Computed values

Formula	System	Method	Remark	Zinc-67 quadrupolar coupling C_Q [MHz]
amorphous InGaZnO4	Zn atom (bonded to 4 O; 3.57 Å from the defect) at an O vacancy (charge 0; the missing O was bonded to 1 Ga and 2 Zn; nearest metals Zn at 1.8 Å, Zn at 2.4 Å, Ga at 3.5 Å, Zn at 3.6 Å and Zn at 3.6 Å)	LAK on r2SCAN geometries	such values missed their lab check; a learned potential made the glass; it may ionize in a larger cell; includes a lasting rearrangement of the glass	25.5